DFT results

- bare TiN(100), reaction [C2H5O]* + Ru(PhEt)(Et-chd) → [C2H5O]Ru(PhEt)* + Et-chd (Ru(PhEt)(Et-chd) = (1-ethyl-1,4-cyclohexadiene)(ethylbenzene)ruthenium) at a full inhibitor layer of ethanol (bound by EtOH → C2H5O* + ½ H2; 6.7 per nm²), less one molecule per cell,, 1.78 nm² cell, gas at 10 Pa: transition-state theory on r2SCAN+rVV10 (remark: not checked against measurements; from a constrained structure, not a true saddle; its electronic state is in doubt; with estimated vibrations) Arrhenius activation energy of the reaction from the adsorbed state (250 °C) 4.09 eV, log10 of the prefactor of the reaction from the adsorbed state in s⁻¹ (250 °C) 13.9, log10 of the rate constant of the reaction from the adsorbed state in s⁻¹ (250 °C) -25.5
- OH- and NH-terminated β-Si3N4(0001) (6.0 OH/nm², 6.0 NH/nm²), reaction O-H* + Hf(MeCp)2Me2 → O-Hf(MeCp)2Me* + CH4 (Hf(MeCp)2Me2 = dimethylbis(methylcyclopentadienyl)hafnium), in-plane cell area 1.50 nm², pressure of the gas 10 Pa: transition-state theory on ωB97M-V//r2SCAN+rVV10 (remark: r2SCAN+rVV10 missed its lab check on sticking probabilities; the slab has a lower form) Arrhenius activation energy of the reaction from the adsorbed state (250 °C) 0.62 eV, log10 of the rate constant of the reaction from the adsorbed state in s⁻¹ (250 °C) 6.4, log10 of the reverse rate constant in s⁻¹ (250 °C) -12.3, log10 of the reaction probability per collision (250 °C) -4.0
- amorphous Al2O3 with 7.2 OH per nm², reaction O-H* + Mo(NtBu)2(NMe2)2 → O-Mo(NtBu)2(NMe2)* + HNMe2 (Mo(NtBu)2(NMe2)2 = bis(tert-butylimido)bis(dimethylamido)molybdenum) at a full inhibitor layer of bis(dimethylamino)dimethylsilane (bound by SiMe2(NMe2)2 + H* → SiC4H12N* + C2H7N; 1.8 per nm²), 1.11 nm² cell, gas at 10 Pa: transition-state theory on ωB97M-V//r2SCAN+rVV10 (remark: not checked against measurements; an unconfirmed saddle; crowded by its periodic images; one patch of a glass that a learned potential made; the slab has a lower form; with estimated vibrations) Arrhenius activation energy of the reaction from the adsorbed state (250 °C) 1.07 eV, log10 of the rate constant of the reaction from the adsorbed state in s⁻¹ (250 °C) -0.8
- a-SiO2 with a surface OH coverage of 4.1 per nm², reaction O-H* + Hf(OtBu)4 → O-Hf(OtBu)3* + tBuOH (Hf(OtBu)4 = tetrakis(tert-butoxo)hafnium) at a full inhibitor layer of (dimethylamino)trimethylsilane (bound by SiMe3(NMe2) + H* → SiC3H9* + C2H7N; 2.8 per nm²), less one molecule per cell,, in-plane cell area 1.45 nm², pressure of the gas 10 Pa: transition-state theory on HSE06-D3(BJ)//r2SCAN+rVV10 (remark: not checked against measurements; one patch of a glass that a learned potential made; the slab has a lower form; with estimated vibrations) Arrhenius activation energy of the reaction from the adsorbed state (250 °C) 0.71 eV, log10 of the rate constant of the reaction from the adsorbed state in s⁻¹ (250 °C) 3.9, log10 of the reverse rate constant in s⁻¹ (250 °C) 6.1, Arrhenius activation energy of desorption of the gaseous product (250 °C) 0.47 eV, log10 of the rate constant of desorption of the gaseous product in s⁻¹ (250 °C) 10.8, log10 of the reaction probability per collision (250 °C) -8.3